DFT results

amorphous In2O3, O atom (neighbours In at 2.16 Å (which has 5 O), In at 2.19 Å (5 O), In at 2.24 Å (5 O); 2.52 Å from the defect) at an O vacancy holding one H (charge -1; as H on metal; the missing O was bonded to 3 In; nearest metals In at 1.4 Å, In at 1.9 Å, In at 2.3 Å, In at 3.1 Å and In at 3.8 Å); HSE06 ΔSCF on r2SCAN geometries (remark: not checked against measurements; a learned potential made the glass; metals trap two of the electrons, and in HSE06 such forms are almost never as stable as charge +1; without the cell's charged background, about 0.2 eV higher per unit of positive charge); oxygen 1s core-level binding energy minus its mean value in the film without defects: -1.25 eV
clean (110) surface of molybdenum, reaction Mo(PhEt)2 → C16H19Mo* + H* (by C-H scission; Mo(PhEt)2 = bis(ethylbenzene)molybdenum) at a full inhibitor layer of (dimethylamino)trimethylsilane (bound by SiMe3(NMe2) → SiC5H14N* + ½ H2; 2.0 per nm²), simulation cell cross-section 1.54 nm²; rev-vdW-DF2//r2SCAN+rVV10 (remark: not checked against measurements; a structure isn't fully relaxed); reaction energy before product desorption, relative to the separated reactants: -0.48 eV
vacuum-separated ZrO2 (001) slab containing 6 cation planes and constructed from the non-centrosymmetric orthorhombic structure (space group Pca2_1), c is the polar axis, NH on O sites at 2 per 27 Å² on each surface, faces assigned from the as-cleaved polarization; LDA on r2SCAN+rVV10 geometries (remark: not checked against measurements); ΔE_bulk of the parent phase relative to the m-phase (P21/c): 40.1 meV per cation
gas-phase dissociative attachment (e + BCl2(NH2) → NH2⁻ + BCl2); r2SCAN-D4//ωB97X-D3(BJ) (remark: not checked against measurements); thermochemical onset at 0 K: 4.92 eV
N dangling bond bonded to two Si, close to the interface of Si3N4 on polar GaN faces, 2.7 Å into the amorphous Si3N4 from interface 1, the Ga face, (0001), of GaN against Si3N4, total charge 0, reaction: N• + H2 → N-H + H; r2SCAN+rVV10 (remark: one path at one site in one model; the released atom ends up bonded, not free; not checked against measurements); relative energy of the initial state (zero: separated neutral dangling bond and H2 gas molecule): 0.74 eV; energy of the transition state with respect to the neutral dangling bond plus free H2: 1.06 eV; EFS relative to neutral DB + H2(g): -0.72 eV; reaction energy ΔEr with non-interacting reactants and non-interacting products: 0.00 eV
clean β-Si3N4(0001) surface, gain peak (mostly the antisymmetric C-H stretch of CH3 bonded to C) in the infrared difference spectrum (after less before, reacting groups only, field normal to the surface, 20 cm-1 line width) of the step Hf(NEtMe)4 → Hf(NEtMe)3* + NEtMe*, supercell cross-section 1.5 nm²; r2SCAN+rVV10 (remark: not checked against measurements; the product may have lower forms); integrated absorption intensity A gained per cell, as for one IR line of equal height: 16 km/mol
Si(111):H with one H on every top-layer Si atom, after uptake of 1.7 HCl per nm², removal of one surface atom as SiH2(g), 1.15 nm^2 surface supercell; rev-vdW-DF2//r2SCAN+rVV10 (remark: not checked against measurements; a rebuilt layer, which a real surface needn't reach; an upper bound); energy required for removal at the least strongly held site found, any ligands being taken from the surface: 4.04 eV
amorphous SiO2 with 4.1 OH per nm², reaction O-H* + Ru(dmbd)(CO)3 → O-Ru(CO)3(dmbd·H)* (Ru(dmbd)(CO)3 = tricarbonyl(2,3-dimethylbutadiene)ruthenium) at a full inhibitor layer of trimethoxy(propyl)silane (bound by Si(nPr)(OMe)3 + H* → SiC5H13O2* + CH4O; 2.8 per nm²), 1.45 nm² cell, gas at 10 Pa; transition-state theory on optB88-vdW//r2SCAN+rVV10 (remark: not checked against measurements; from a constrained structure, not a true saddle; one patch of a glass that a learned potential made; the slab has a lower form; with estimated vibrations); common logarithm of the forward reaction rate coefficient (per second, from the adsorbed state) at 250 °C: -41.8
wurtzite GaN with 16.7% Gd on the cation sublattice, (0001) film, +1% biaxial strain, one Ga40Gd8N48 SQS; r2SCAN (remark: not checked against measurements); vL along c at constant D: 6.67 km s⁻¹
the reaction CH3NH* → CH2NH* + H* on Si-terminated C54-TiSi2(111); optB88-vdW//rev-vdW-DF2 (remark: the same calculation in rev-vdW-DF2 missed its lab check); forward activation barrier from the adsorbed reactant: 1.36 eV
monoclinic HfO2(001) on amorphous SiO2, Hf atom (bonded to 7 O at 2.00 to 2.22 Å; 2.6 Å from the defect's centre; 1.5 Å into the monoclinic HfO2 from the interface) at interstitial H (charge +1; 0.4 Å into the amorphous SiO2 from the interface) in a stack; HSE06 ΔSCF (remark: atoms' shifts narrowly missed their lab check; one small model of the interface; the frozen core made Hf's shifts 21% too large in test molecules); shift in the hafnium 4f binding energy from its average in the interior of the monoclinic HfO2 in the structure without the defect: 0.54 eV
NaCl-type Al0.67Sc0.33N with Ti on 6.25% of cation sites, compensated by 2.08% cation-site vacancies, σ = 0, single SQS configuration, Al28Sc16Ti3N48; PBEsol (remark: not checked against measurements); a-axis lattice parameter: 4.223 Å
theta-Al2O3 [C2/m], vacancy of Al, charge -1, spin 1, on the Al site with 4 O at a mean 1.77 Å, about C2h symmetry, nucleus: Al with 4 O at 1.75 to 1.80 Å, 3.12 Å from the atom with the most spin, mean of 4 alike; PBEsol on HSE06 geometries (remark: the isotropic part lacks core polarization); isotropic component of the aluminum-27 hyperfine interaction: -0.66 MHz; b(²⁷Al) = (A∥ − A_iso)/2: 0.25 MHz
butanal adsorbed on Si0.5Ge0.5(100)-(2×1), with one H on each dimer atom, intact molecule, surface coverage 0.82 nm^-2; r2SCAN+rVV10 (remark: one random arrangement of the alloy; at best metastable, as a reacted form is lower in r2SCAN+rVV10); E_def(surface): 0.06 eV; adsorbate contribution to the deformation energy: 0.01 eV; interaction energy between the deformed adsorbate and the deformed surface: -0.43 eV; nonlocal dispersion component of E_ads: -0.31 eV
Ag [#225], free-standing [110] nanowire (d = 1.03 nm), 14 atoms/cell, 300 K, I ∥ wire axis, site-projected within atomic spheres; r2SCAN; relative contribution of under-coordinated atoms to the ballistic conductance: 69.0 %
second intermediate in the aqueous cleavage of the Si-C bond of Si(CH3)2(OH)-CH3 (a cluster model of a low-k organosilicate) by acid hydrolysis with H3O⁺, 3 further explicit waters, etchant at 1 mol/L, dissociative path; at this point: with the bond broken and nothing in its place; B3LYP-D4/C-PCM; length of the Si–C bond to the leaving group: 3.158 Å
ZnInGaO4 [#160], chromium incorporated on the gallium sublattice (Cr(Ga)), ordered host, defect charge +1, spin moment 2 μB per defect, carrier scattering of phonons omitted, defect density 1E20/cm³, direction-averaged; HSE06 (partly with r2SCAN force constants) + T-matrix and Boltzmann transport (remark: the same calculation in r2SCAN missed its lab check on dopants that give free carriers; the defect's scattering is probably a little low; leaves out scattering by the defect's spin or reorientation; the real, disordered material conducts heat much less well; probably a little high, from the phonon mesh); suppression of the phonon thermal conductivity at 300 K: 4.1 %; defect-induced thermal resistivity at 300 K: 1.7 m K/kW
gas-phase dissociative ionization e⁻ + ZnMe(NHtBu) → Zn(NHtBu)⁺ + CH3 + 2 e⁻; r2SCAN-D4//ωB97X-D3(BJ) (remark: not checked against measurements); thermochemical onset at 0 K: 10.40 eV
GaN [#186], iron on a gallium site at an I1-type (0001) stacking fault, net charge 0 e; PBEsol on r2SCAN geometries (remark: not checked against measurements); segregation energy at the site closest to the fault plane (negative = bound): 0.002 eV; minimum segregation energy among sites near the fault, negative if attractive: -0.017 eV
pair of neutral H and C atoms in vacuum, lowest potential curve found, separated-atom asymptote set to zero; scalar-relativistic MP2 (remark: not checked against measurements); interatomic potential energy U(r) at r = 0.6 Å: 9.538 eV; interatomic potential energy U(r) at r = 0.7 Å: 2.946 eV; interatomic potential energy U(r) at r = 0.8 Å: -0.583 eV; interatomic potential energy U(r) at r = 0.9 Å: -2.381 eV
fully strained (unrelaxed in-plane) epitaxial Mg layer on V(100); r2SCAN+rVV10; biaxial strain ε vs. fcc (100) at equal volume per atom (tensile > 0): -6.1 %
the first transition state in the aqueous cleavage of the Si-N bond of Si(NH2)3-NHSiH3 (a cluster model of silicon nitride) by F⁻, 3 further explicit waters, etchant at 1 mol/L, associative path; at this point: Si-F forms; B3LYP-D4/C-PCM; length of the Si–N bond to the leaving group: 1.734 Å; magnitude of the imaginary vibrational frequency: 140 cm^-1; Si···F distance for the bond being formed: 2.382 Å; attack angle relative to the bond to the leaving group: 78 deg
pair of neutral Sc and Pb atoms in vacuum, lowest-energy state found, zero impact parameter, as a function of c.m. collision energy; scalar-relativistic MP2 (remark: not checked against measurements); classical turning point at 300 eV: 0.895 Å; classical turning point at 1000 eV: 0.649 Å; classical turning point at 3000 eV: 0.4592 Å
gaseous RuF2(NH2)⁻, triplet, anion of: amidodifluororuthenium; B2GP-PLYP-D3(BJ)//ωB97X-D3(BJ) (remark: the singlet is spin-contaminated, so the true gap is probably about twice this); singlet–triplet electronic energy gap (ES − ET): 0.45 eV
bare (110) face of RuAl, surface Al atom (bonded to 6 Ru and 3 Al, and to Co of the adsorbate; level with the adsorbate-free surface's top heavy atom; one of 2 alike) beside intact adsorbed CoCp2, surface coverage 1.00 nm⁻²; r2SCAN on r2SCAN+rVV10 geometries (remark: partly dissociated, with a bond stretched by over 18%; at best metastable, as a reacted form is lower); ground-state q_Bader(Al): 1.84 e; net Bader charge of the core-ionized aluminum atom, core-hole charge included: 0.39 e
defect complex of Ge_In and H near the interface of amorphous HfO2 on amorphous In3GaZn2O8, in the amorphous In3GaZn2O8, 3.3 Å away from interface 1; r2SCAN (remark: one site in one model; a metastable level in HSE06; the glass itself may hold the carrier; the same calculation in HSE06 missed its lab check); ε(+1/0) − E_VBM, a-In3GaZn2O8: 0.80 eV
clean (0001) surface of cobalt, reaction Zr(NMe2)4 → Zr(NMe2)3* + NMe2* (Zr(NMe2)4 = tetrakis(dimethylamido)zirconium), simulation cell cross-section 0.84 nm²; rev-vdW-DF2//r2SCAN+rVV10 (remark: r2SCAN+rVV10 missed its lab check on barriers; crowded by its periodic images); ETS − EIS, with the adsorbed state as initial state (IS): 0.51 eV; transition-state level, with the zero of energy at the separated reactants: -1.85 eV
aqueous oxidation of the Si-H bond of Si-H at a corner of a ten-atom cage cut from silicon and capped with H, as on a (111) face (a cluster model of silicon) by HO2⁻, 3 additional explicit water molecules, 1 M etchant, stepwise oxidation; r2SCAN-D4/SMD//B3LYP-D4 (remark: this method missed its lab check; the change with temperature is unreliable); log10 of the Eyring rate constant per bond (s⁻¹) at 80 °C and 1 M etchant: 5.7
amorphous TiO2 with 4.1 OH per 100 Å² of surface, reaction [C2H5O]* + MoO2Cl2 → Cl* + [C2H5O]MoO2Cl at a full inhibitor layer of ethanol (bound by EtOH + OH* → C2H5O* + H2O; 4.1 per nm²), simulation cell cross-section 1.46 nm²; optB88-vdW//r2SCAN+rVV10 (remark: not checked against measurements; one patch of a glass that a learned potential made); overall reaction energy, separated reactants to separated products: 0.06 eV
wurtzite GaN with 33.3% Sc on the cation sublattice, (0001) film, +1% biaxial strain, one Ga32Sc16N48 SQS; LDA (remark: the same calculation in HSE06 missed its lab check); theoretical electronic band gap (counting any defect levels): 2.54 eV
gaseous Mo(NtBu)2H⁻, anion of: bis(tert-butylimido)hydridomolybdenum; ωB97M-V//ωB97X-D3(BJ) (remark: a ground state's spin is unsure); spin multiplicity of the ground state: 3
Si(100)-(2×1), with one H on each dimer atom versus amorphous SiO2 with 4.1 OH per nm², initial uptake of BCl3 with no inhibitor, precursor at 10 Pa; transition-state theory on ωB97M-V//r2SCAN+rVV10 (no better than guessing on published processes) (remark: r2SCAN+rVV10 missed its lab check on sticking probabilities; first steps on ideal surfaces, not a film's selectivity; one patch of a glass that a learned potential made; the limits are for a further step that takes 1 s or no time; the slab has a lower form; this approach missed its lab check on selectivity); decadic logarithm of the rate of uptake on H-terminated Si normalised to that on SiO2 (lower bound, 400 °C): -16.1; decadic logarithm of the rate of uptake on H-terminated Si normalised to that on SiO2 (lower bound, 500 °C): -14.1; decadic logarithm of the rate of uptake on H-terminated Si normalised to that on SiO2 (lower bound, 600 °C): -13.6; upper bound on log10 of the ratio of the uptake rate on H-terminated Si to that on SiO2 at 400 °C: -6.1; upper bound on log10 of the ratio of the uptake rate on H-terminated Si to that on SiO2 at 500 °C: -5.3; upper bound on log10 of the ratio of the uptake rate on H-terminated Si to that on SiO2 at 600 °C: -4.6